DFT results

We ran r2SCAN meta-GGA on amorphous indium gallium zinc oxide with In:Ga:Zn = 2:1:2 (remark: a learned potential made the glass) and found that its fraction of In atoms with coordination number 4 is 7 %, its fraction of In atoms with coordination number 5 is 46 %, its fraction of In atoms with coordination number 6 is 46 % and its fraction of In atoms with coordination number 7 is 1 %. We ran r2SCAN meta-GGA on amorphous In_1Ga_1O_x (remark: a learned potential made the glass) and found that its fraction of In atoms with coordination number 4 is 2 %, its fraction of In atoms with coordination number 5 is 45 %, its fraction of In atoms with coordination number 6 is 51 % and its fraction of In atoms with coordination number 7 is 2 %. When amorphous In-Sn oxide (In:Sn = 1:1) is calculated with r2SCAN meta-GGA (remark: a learned potential made the glass; not checked against measurements), the fraction of In atoms with coordination number 4 is 2 %, the fraction of In atoms with coordination number 5 is 34 %, the fraction of In atoms with coordination number 6 is 61 % and the fraction of In atoms with coordination number 7 is 3 %. When amorphous indium gallium zinc oxide with In:Ga:Zn = 2:1:1 is calculated with r2SCAN meta-GGA (remark: a learned potential made the glass), the fraction of In atoms with coordination number 4 is 4 %, the fraction of In atoms with coordination number 5 is 44 %, the fraction of In atoms with coordination number 6 is 51 % and the fraction of In atoms with coordination number 7 is 1 %.